First-principles data

Calculations on delafossite YCuO2 (R-3m, rhombohedral) with r2SCAN+rVV10 yield a density ρ of 5.05 g/cc, a formation energy with respect to competing phases of 36 meV per atom and a cohesive energy of 6.16 eV/atom. With r²SCAN, we obtain for AuGa2 (Fm-3m, cubic) a photon-energy span of the hyperbolic band of 0.00 eV and a minimum principal-axis plasma energy ħω_p,min of 7.73 eV. With RPBE, we obtain for BiSbTe (P3m1, trigonal) (compare: elements) a volume calculated with the RPBE functional of 45.61 A^3/atom and a formation energy computed using the RPBE functional of -0.132 eV/atom. Calculations on AgIn3Se5 (C222) with HSE06 yield a calculated smallest direct gap of 1.03 eV. With HSE06, we obtain for sulvanite-type Cu3VSe4 a calculated smallest direct gap of 2.01 eV. Calculations on IrPd6Pt9P2 (C2/m, monoclinic) with r²SCAN yield a calculated energy gap of 0.00 eV. Calculations on orthorhombic SiSe2 (Ibam) with r2SCAN+rVV10 yield a mh* along the heaviest direction of 3.41 m_0, an energy separation between the highest and second-highest valence bands at the VBM k-point of 0.84 eV, a minimum CB to CB+1 separation ΔE_min around the CBM of 1.47 eV and a smallest energy separation to the next band among states near the valence band maximum of 0.69 eV. With r2SCAN+rVV10, we obtain for orthorhombic CsSnBr3 (Pnma) a mh* along the heaviest direction of 0.12 m_0, an energy separation between the highest and second-highest valence bands at the VBM k-point of 1.03 eV, a minimum CB to CB+1 separation ΔE_min around the CBM of 0.01 eV, a smallest energy separation to the next band among states near the valence band maximum of 0.91 eV, a splitting between the spin-up and spin-down conduction band minima of 0.00 eV and a splitting between the spin-up and spin-down valence band maxima of 0.00 eV.